DFT results

When Sb substitution for Si at the (101) TB of C54 TiSi2 (substituting for Si 2.0 Å from the boundary plane, one solute atom per 0.80 nm², with a the shortest axis and c the longest) is calculated with DFT (r2SCAN) (remark: not checked against measurements), the segregation energy from a substitutional site in bulk TiSi2 (negative if bound) is 0.30 eV. We ran DFT (r2SCAN) on B substituting for Si at the coincidence interface of C54 TiSi2(001) with Ti-terminated TiN(111) (substituting on the most compressed Si site, one solute atom per 1.38 nm², matched at 7:19 surface cells, rotated by 4.2°, TiN strained by -3.1% and -3.6%, with a the shortest axis and c the longest) (remark: not checked against measurements; an idealized interface, with no sites tried inside the TiN; the host has moments that may be an artifact; the interface was relaxed in a higher electronic state) and found that its segregation energy from a substitutional site in bulk TiSi2 (negative if bound) is -0.43 eV. We ran DFT (r2SCAN) on Al substituting for Ti at the coincidence interface of C54 TiSi2(001) with Si-terminated 3C-SiC(111) (substituting on the most compressed Ti site, one solute atom per 0.59 nm², matched at 3:7 surface cells, rotated by 10.7°, SiC strained by 1.6% and 1%, with a the shortest axis and c the longest) (remark: not checked against measurements; an idealized interface, with no sites tried inside the SiC) and found that its segregation energy from a substitutional site in bulk TiSi2 (negative if bound) is -0.62 eV. We ran DFT (r2SCAN) on Cl substituting for Ti at the coincidence interface of C54 TiSi2(001) with Ru(0001) (one solute atom per 0.79 nm², matched at 1:3 surface cells, rotated by 29.9°, Ru strained by 2% and 1.4%, with a the shortest axis and c the longest) (remark: not checked against measurements; an idealized interface, with no sites tried inside the Ru) and found that its segregation energy from a substitutional site in bulk TiSi2 (negative if bound) (most stable site) is -1.05 eV. We ran DFT (r2SCAN) on Cl substituting for Si at the metastable form of the coincidence interface of C54 TiSi2(001) with N-terminated wurtzite AlN(000-1) (substituting on the most open Si site, one solute atom per 0.79 nm², matched at 4:9 surface cells, rotated by 0.1°, AlN strained by 2.5% and 1.9%, with a the shortest axis and c the longest) (remark: not checked against measurements; an idealized interface, with no sites tried inside the AlN; the clean interface may be only metastable; the solute relaxes over 1 Å off that site) and found that its segregation energy from a substitutional site in bulk TiSi2 (negative if bound) is -2.00 eV. When Ti substituting for Si at the coincidence interface of C54 TiSi2(001) with two sheets of graphene (substituting on the most open Si site, one antisite atom per 0.59 nm², matched at 1:4 surface cells, rotated by 0.1°, graphene strained by -2.8% and -3.4%, with a the shortest axis and c the longest) is calculated with r2SCAN+rVV10 (remark: not checked against measurements; an idealized interface, with no sites tried inside the graphene; the antisite atom relaxes over 1 Å off that site), the segregation energy from a substitutional site in bulk TiSi2 (negative if bound) is -1.00 eV. When C replacing Si at the coherent interface between C54-TiSi2(001) and O-terminated α-quartz SiO2(0001) (substituting for Si on the interface plane, one solute atom per 0.59 nm², matched at 1:1 surface cells, rotated by 0.1°, SiO2 strained by -2.9% and -3.4%, with a the shortest axis and c the longest) is calculated with DFT (r2SCAN) (remark: not checked against measurements; an idealized interface, with no sites tried inside the SiO2; the solute relaxes over 1 Å off that site), the segregation energy from a substitutional site in bulk TiSi2 (negative if bound) is -2.20 eV.